DFT results

copper dialuminide [P2$_1$/m, No. 11] / r2SCAN / average distance from the Cu site to its 12 nearest neighbors 2.708 Å